First-principles data

crystal & space group & functional & formation energy from the elements [eV per atom] \\
\hline
Mg3ZrCu4 & R-3m & DFT-r2SCAN & -0.08 \\
Ca$_8$Mn$_5$Ti$_3$O$_{23}$ & No. 25 & r2SCAN+U & -2.84 \\
CrP$_2$S$_6$ & No. 146 & r2SCAN+rVV10 & -0.41 \\
Sr6AgIn3 & P21/m & DFT-r2SCAN & -0.38 \\
ScV(PO$_4$)$_2$ & No. 12 & r2SCAN+U & -2.89 \\
RbNa2PS4 & P-421c & r2SCAN+rVV10 & -1.11 \\
NaRh$_2$GeAs & No. 107 & DFT-r2SCAN & -0.60 \\
BaYIn2 & P4/mmm & DFT-r2SCAN & -0.58 \\